DFT results

compound & functional & remark & segregation energy from the same defect in bulk IrAl (negative if bound) [eV] \\
\hline
substitutional Nb–V_Al pair diffusion along the Σ3 (111)[1-10] symmetric tilt grain boundary in CsCl-type IrAl & DFT (PBEsol) & not checked against measurements & -0.52 \\